With HSE, we obtain for CaBiNiTaO6 (Pc) a magnetic moment of 0.00 μB/atom. Calculations on MgAg3 (I4/mmm) with r²SCAN yield an incompressibility of 88 GPa. With HSE, we obtain for CsPS4 (C222_1) a calculated energy band gap of 3.52 eV. Calculations on tungsten disulphide (WS2) (P6_3/mmc) with HSE06+D3 yield a calculated direct gap E_g^dir of 2.40 eV, a calculated band gap with SOC of 1.24 eV, a crystallographic density D_x of 8.19 g/cc and a ΔE vs. competing phases of -911 meV per atom. In experiments on it, the smallest direct gap is 1.98 eV (300 K, A exciton transition energy, exciton binding not added), the band gap is 1.4 eV (bulk, indirect) and the density is 7.5 g/cm³ (C7). Calculations on ZnAl2SnSb4 (I-4) with G0W0 with spin-orbit coupling yield a calculated energy band gap of 0.76 eV. Calculations on In12Ga11Si2P23 (P1) with r2SCANh yield a formation energy per atom of -0.42 eV per atom. Calculations on a (001)-oriented surface of LiIn2AsTeSe (P-4m2) (against: TiO2) with r2SCAN+rVV10 yield an IE (semilocal DFT) of 4.42 eV and a depth of the conduction band minimum below the vacuum level in semilocal DFT of 3.72 eV. With r²SCAN, we obtain for CrFe2Pt4 (C2/m) a volume of 14.3 Å^3/atom. With GGA-PBEsol, we obtain for Cu4S3 (P6_3/m) a crystallographic density D_x of 4.47 g/cc, a ΔE vs. competing phases of 45 meV per atom and a total DOS at the Fermi energy of 0.82 per eV per atom. With r²SCAN, we obtain for a (001)-oriented surface of Ti3B8O6N8 (P2_1) an E_vac − E_VBM of 6.07 eV. Calculations on Ra21Hg14Sb4 (Fmmm) with r2SCAN+rVV10 yield a volume of 41.3 Å^3/atom. Calculations on a (001)-oriented surface of Ba2YFeO5 (P2_1/c) with r2SCAN+U yield a H adsorption energy at an anion site of -0.60 eV. With HSE, we obtain for Pd2Sc23Ga7O48 (P1) a calculated band gap with SOC of 2.21 eV and a ΔE vs. competing phases of 36 meV per atom. Calculations on the (111) surface of Mg13InTe7Se7 (P1) with r²SCAN (remark: may be polar) yield a γ_surf of 0.53 J m⁻². With r²SCAN, we obtain for a (10-2)-oriented surface of AgAuTeS3 (P2_1/m) a γ_surf of 0.27 J m⁻². Calculations on Ti2Co3Si (P6_3/mmc) with r²SCAN yield a crystallographic density D_x of 6.90 g/cc, a ΔE vs. competing phases of 94 meV per atom, a cohesion energy of 5.20 eV per atom and a total DOS at the Fermi energy of 0.89 per eV per atom.